r2SCAN predicts that diffusion of the pair of substitutional Ti and a vacancy on Al sites along the Σ5 (310)[001] symmetric tilt grain boundary in L12 Al3Sc (remark: not checked against measurements; not relaxed in its magnetic state) has a segregation energy of the defect from the Al3Sc lattice interior (negative = trapped at the boundary) of -2.34 eV.